crystal  space group  system  method  remark  result
hexagonal rubidium hexafluorogermanate  No. 186  neutral Rb_{i}, supercell of 36 atoms  GAM  doubtful  net spin magnetisation per cell 0.440 Bohr magnetons; maximum local spin moment 0.205 Bohr magnetons
tetragonal ordered PbSe0.375Te0.625  No. 115  neutral V_{Te} (site 4 of 4), supercell of 32 atoms  HSE06  doubtful  net spin magnetisation per cell 0.250 Bohr magnetons; maximum local spin moment 0.050 Bohr magnetons
orthorhombic CaGe2O5  No. 55  Zn_{Ge} (6-fold site), 1/8 substitution  r2SCAN+D3(BJ)  -  net spin magnetisation per cell 2 Bohr magnetons; maximum local spin moment 0.403 Bohr magnetons
2H-gallium(II) sulfide  -  Re_{Ga}, 1/16 substitution  N12  doubtful  net spin magnetisation per cell 0.000 Bohr magnetons; maximum local spin moment 0.000 Bohr magnetons
InSb (indium antimonide)  -  neutral V_{Sb}, supercell of 32 atoms  PBEsol  doubtful  net spin magnetisation per cell 0.007 Bohr magnetons; maximum local spin moment 0.000 Bohr magnetons
orthorhombic Mg3V2O8 (magnesium orthovanadate)  No. 64  Sn_{V}, 1/4 substitution  r2SCAN  -  net spin magnetisation per cell 1 Bohr magnetons; maximum local spin moment 0.359 Bohr magnetons
Rh2O3(II)-type ferric oxide  -  Ni_{Fe}, 1/16 substitution  r2SCAN  doubtful: the moment doesn't fit the electron count, so bands are partly filled on this k-mesh  net spin magnetisation per cell 56.16 Bohr magnetons; maximum local spin moment 3.991 Bohr magnetons
trigonal AsGaIn3P3  No. 156  neutral V_{As}, supercell of 32 atoms  r2SCAN  doubtful  net spin magnetisation per cell 0.447 Bohr magnetons; maximum local spin moment 0.046 Bohr magnetons
cubic Li2O (lithium oxide)  No. 225  Re_{Li}, 1/32 substitution  LDA  -  net spin magnetisation per cell 4.001 Bohr magnetons; maximum local spin moment 2.784 Bohr magnetons
orthorhombic CuMnSe4Sn  No. 74  neutral Ne_{i}, supercell of 28 atoms  HSE06  -  net spin magnetisation per cell 15.85 Bohr magnetons; maximum local spin moment 4.425 Bohr magnetons
orthorhombic ZnTiN2 (zinc titanium nitride)  No. 33  titanium-site vanadium, 1/8 substitution  PBEsol+SOC  -  net spin magnetisation per cell 0.999 Bohr magnetons; maximum local spin moment 0.758 Bohr magnetons; max. abs. orbital moment on a single atom 0.022 Bohr magnetons
Mn2Cl2BrI  Cm  neutral Cl vacancy (site 1 of 2), 24-atom cell  HSE06  -  net spin magnetisation per cell 1 Bohr magnetons; maximum local spin moment 4.630 Bohr magnetons